(311) cubic BaB6 surface (Pm-3m, no. 221), 6.4 Å thick film | PET-OMat-S (machine-learned potential) | γ_surf 1.9 J/m²
YCo2P2 (P4/nmm), (100) surface, 5.8 Å film | SevenNet-0 (machine-learned potential) | γ_surf 1.1 J/m²
(110) cubic AgAuTiMg surface (F-43m, no. 216), 4.6 Å thick film | GGA-PBEsol | γ_surf 1.3 J/m²
(001) orthorhombic IrTaSi surface (Pnma, no. 62), 3.6 Å thick film | PET-MAD-S 1.6 (machine-learned potential) | γ_surf 2.8 J/m²
(11-20) rhombohedral Ti3VC3N surface (R3m, no. 160), 7.5 Å thick film | r²SCAN | γ_surf 3.5 J/m²
(110) tetragonal Sc3Y2 surface (I4/mmm, no. 139), 7.1 Å thick film | HSE (remark: doubtful: it includes the strain energy of another functional's geometry) | γ_surf 1.1 J/m²
(110) tetragonal Al4Mn surface (I4/m, no. 87), 13.2 Å thick film | WC (remark: doubtful: it includes the strain energy of another functional's geometry) | γ_surf 1.6 J/m²
(010) monoclinic Ag3Ni2PtO6 surface (C2/m, no. 12), 4.5 Å thick film | HSE (remark: doubtful: it includes the strain energy of another functional's geometry) | γ_surf 0.8 J/m²
(110) tetragonal Al2AgTi surface (P4mm, no. 99), 10.5 Å thick film | rev-vdW-DF2 (remark: doubtful: it includes the strain energy of another functional's geometry) | γ_surf 1.4 J/m²
(110) tetragonal InCaAs surface (P4/nmm, no. 129), 11.7 Å thick film | HSE12 (remark: doubtful: it includes the strain energy of another functional's geometry) | γ_surf 0.4 J/m²
(10-10) trigonal AlGa2Pd2 surface (P-3m1, no. 164), 11.0 Å thick film | GGA-PBEsol | γ_surf 1.7 J/m²
(110) tetragonal ordered Sr0.5Ca1.5Zn surface (P4mm, no. 99), 7.9 Å thick film | HSE (remark: doubtful: it includes the strain energy of another functional's geometry) | γ_surf 0.5 J/m²
(001) monoclinic SrP2 surface (P2_1/c, no. 14), 8.9 Å thick film | r²SCAN (remark: doubtful: the cells may differ in a second way, such as a distortion that only some of them made, so their differences needn't come from the stated change) | γ_surf 0.7 J/m²
Y3RuAl3Sn2 (P-62m), (10-10) surface, 18.6 Å film | GGA-PBEsol | γ_surf 1.2 J/m²
(11-20) hexagonal LuFrS2 surface (P6_3/mmc, no. 194), 7.9 Å thick film | HSE12 (remark: doubtful: it includes the strain energy of another functional's geometry) | γ_surf 0.4 J/m²
(101) tetragonal Al3Pd2Nb surface (P4/mmm, no. 123), 5.6 Å thick film | HSE (remark: doubtful: it includes the strain energy of another functional's geometry) | γ_surf 1.8 J/m²
(11-20) rhombohedral ordered Mg0.4Zn0.6S0.8Te0.2 surface (R3m, no. 160), 3.9 Å thick film | N12 (remark: doubtful: it includes the strain energy of another functional's geometry) | γ_surf 0.2 J/m²
(10-10) hexagonal Ni3Rh surface (P6_3/mmc, no. 194), 8.8 Å thick film | r²SCAN | γ_surf 2.2 J/m²
(11-20) trigonal BiSnCuCo surface (P3m1, no. 156), 8.1 Å thick film | r2SCAN+rVV10 | γ_surf 1.3 J/m²
(110) tetragonal Fe5Ta4Sc surface (P4/mmm, no. 123), 6.4 Å thick film | GGA-PBEsol | γ_surf 2.5 J/m²
Ni2HfGe2 (P4/nmm), (100) surface, 7.5 Å film | GGA-PBEsol | γ_surf 1.8 J/m²
(11-20) trigonal NiRu surface (P3m1, no. 156), 3.9 Å thick film | MACE-MPA-0 (machine-learned potential) | γ_surf 2.5 J/m²
(010) monoclinic Zn2Au2Pd5 surface (C2/m, no. 12), 7.9 Å thick film | MACE-MPA-0 (machine-learned potential) | γ_surf 1.3 J/m²
(010) triclinic Ti2V2O7 surface (P-1, no. 2), 15.0 Å thick film | GGA-PBEsol | γ_surf 1.0 J/m²